Computed values

* Ga6N2P3As (P3m1), +1.5% shear strain between [1-100] and [0001]: MN15 calculated band gap 1.32 eV